r²SCAN run on Li₄CuTiSi₂O₉ [P4mm, #99] finished: mean atomic volume = 10.6 Å³/atom
the RPA on formation and cohesion (on r2SCAN's orbitals) run on Rh7IrAl8 [P4/mmm] finished: ΔE_f^RPA = -1.09 eV atom⁻¹, RPA cohesive energy = 5.63 eV atom⁻¹
r²SCAN run on Zr2MoN3 [Cmcm] finished: bulk modulus B = 285 GPa
r2SCAN+U run on CuMn2WO6 [P1] (remark: the magnetic order is undecided) finished: max. atomic moment = 4.13 μB, saturation magnetic polarisation J_s = 0.00 T, energy of the lowest non-ferromagnetic order relative to the ferromagnetic state = -52 meV per magnetic atom
r²SCAN run on NiPd₅In₂ [P4/mmm, #123] finished: mean atomic volume = 15.5 Å³/atom
r2SCAN+rVV10 run on Pb₂TiO₅ [Pc, #7] finished: theoretical density = 8.58 g/cm3, energy relative to the most stable decomposition products = 34 meV/atom, cohesive energy of the solid = 5.15 eV atom⁻¹, density of states at the Fermi level = 0.05 per eV per atom
HSE06 run on Ag₅Fe₃F₁₄ [R3̄m, #166] (remark: the magnetic order is undecided) finished: max. atomic moment = 4.07 μB, saturation magnetic polarisation J_s = 0.00 T, energy of the lowest non-ferromagnetic order relative to the ferromagnetic state = -50 meV per magnetic atom [measured: Ag5Fe3F14 (phase not stated): saturation moment per atom = 0.226 μB (powder, extrapolated to 0 K)]
r²SCAN run on Mg₅Ni₃O₈ [I4/mmm, #139] (remark: the magnetic order is undecided) finished: max. atomic moment = 1.65 μB, saturation magnetic polarisation J_s = 0.16 T, energy of the lowest non-ferromagnetic order relative to the ferromagnetic state = -133 meV per magnetic atom
r²SCAN run on Sc₄Pt₄BiSb₃ [P4̄3m, #215], (110) facet finished: E_surf = 1.56 J/m^2
r²SCAN run on Sc₅Pt₂Bi [I4/mcm, #140] finished: magnetization M = 0.00 μ_B/atom
r²SCAN run on Ca3CuOsO6 [R-3c] finished: max. atomic moment = 1.26 μB, saturation magnetic polarisation J_s = 0.00 T, energy of the lowest non-ferromagnetic order relative to the ferromagnetic state = -27 meV per magnetic atom
r²SCAN run on LiSc₄AlSe₈ [F4̄3m, #216] finished: enthalpy of formation = -1.74 eV atom⁻¹
r²SCAN run on MgHfZn₂ [Fm3̄m, #225] finished: magnetization M = 0.00 μ_B/atom
r²SCAN run on V₂Cr₄Ga₃N₃ [I4mm, #107] finished: bulk modulus B = 137 GPa
r²SCAN run on Cr₆C [C2/m, #12] finished: theoretical density = 6.62 g/cm3, energy relative to the most stable decomposition products = 38 meV/atom, cohesive energy of the solid = 4.04 eV atom⁻¹, density of states at the Fermi level = 0.11 per eV per atom
r2SCAN's bands and phonons, by Fröhlich's formula run on ScAl₃C₃ [Pnma, #62] finished: Fröhlich parameter max(α_e, α_h) with r²SCAN phonons = 0.8
r²SCAN run on Gd₃Y₁₃O₂₃ [P1, #1] finished: mean atomic volume = 15.5 Å³/atom
r²SCAN run on CaMnO2 [I-42d] finished: G-modulus = 21 GPa, Young's modulus E = 59 GPa
HSE06 run on PbGe₂O₆ [P3̄1m, #162] finished: calculated band gap E_g = 1.65 eV
r²SCAN run on K3Al2Bi3 [Cmcm], no spin finished: theoretical density = 4.77 g/cm3, cohesive energy of the solid = 2.43 eV atom⁻¹, density of states at the Fermi level = 0.017 per eV per atom
r2SCAN+rVV10 run on AlCrO₄F [C2/m, #12] finished: enthalpy of formation = -2.49 eV atom⁻¹
r²SCAN run on TiO [P6̄2m, #189], (101̄1) facet finished: workfunction = 3.46 eV [measured: TiO (phase not stated): work function = 4.7 eV (photoemission spectroscopy)]
PBEsol run on Co₅AlSi₂ [Immm, #71] finished: enthalpy of formation = -0.46 eV atom⁻¹
r²SCAN run on Co₃Se₄ [P2/m, #10] finished: max. atomic moment = 2.08 μB, saturation magnetic polarisation J_s = 0.00 T, magnitude of the spin polarisation of the Fermi-level density of states = 0.00 %, energy of the lowest non-ferromagnetic order relative to the ferromagnetic state = -49.9 meV per magnetic atom